Calculated properties

At the DFT (r2SCAN) level, Li4TaN3 (space group Ibca, no. 73) (remark: without LO-TO splitting) shows an ω_max(Γ) of 865 cm-1.
According to r²SCAN+U, K3Ni(CO3)(PO4) (space group Pmmn) (remark: without LO-TO splitting) has an ω_max(Γ) of 1537 cm-1.
At the DFT (r2SCAN) level, SrZrF6 (space group Cmme, no. 67) (remark: has imaginary modes; without LO-TO splitting) shows an ω_max(Γ) of 572 cm-1.
At the r²SCAN+U level, MnAlF5 (space group C2/c) (remark: without LO-TO splitting) shows an ω_max(Γ) of 672 cm-1.
According to DFT (r2SCAN), La6FeGe2S14 (space group P3, no. 143) (remark: without LO-TO splitting) has an ω_max(Γ) of 425 cm-1.
At the DFT (r2SCAN) level, Ba4AlSbO8 (space group Cmmm, no. 65) (remark: without LO-TO splitting) shows an ω_max(Γ) of 687 cm-1.
According to r²SCAN+rVV10, K2CeCl6 (space group C2/m, no. 12) (remark: has imaginary modes; without LO-TO splitting) has an ω_max(Γ) of 295 cm-1.
At the DFT (r2SCAN) level, BaCaSn (space group P4/nmm) (remark: without LO-TO splitting) shows an ω_max(Γ) of 195 cm-1.